First-principles data

1. Zn3CdTe4 (P63mc): MACE-MPA-0 (machine-learned potential) enthalpy of mixing ΔH$_{mix}$ from the P63mc end members CdTe and ZnTe 6.673 meV per atom